DFT results

Crystal; Space group; Theory; Remark; Result
orthorhombic SbPO₄; Cmcm; HSE06 hybrid DFT; -; formation energy -1.95 eV per atom
monoclinic Sr₆AgN; C2/m; DFT (PBEsol); -; volume 38.2 Å3/atom
Ti2AgAl3; P3m1; DFT (PBEsol); -; B0 105 GPa
cubic TaNb₂Ru; F4̄3m; DFT-LDA; -; formation energy -0.24 eV per atom
monoclinic In₂AuBi₃; Cm; DFT (PBEsol); -; volume 27.6 Å3/atom
cubic Ca₂NiPd; Fm3̄m; TPSS; -; "electronic DOS in a window of about ±0.2 eV centered on the Fermi energy 0.436 states/eV per atom; Fermi velocity averaged over the Fermi surface 4.275 10⁵ m/s"
monoclinic SrS₄; P2/m; HSE06 hybrid DFT; doubtful: it relaxed to a cell whose proportions differ from the given one's by over 8%; formation energy -0.64 eV per atom
RuCuBi2O6; R3; SevenNet-l3i5 (machine-learned potential); not the ground state; B0 40 GPa
AgCu; P63/mmc; BLYP; -; volume 18.5 Å3/atom
tetragonal NbCo₄Al₅; P4/mmm; BEEF-vdW; -; calculated band gap 0.00 eV
hexagonal HfCuIn; P6₃mc; WC; -; calculated band gap 0.00 eV
trigonal Au₃Ga₂; P3̄m1; WC; -; calculated band gap 0.00 eV